Calculated properties

r2SCAN+rVV10 predicts that monoclinic CuGeSe₃ (P2₁/m) has a ΔHf of -0.19 eV per atom.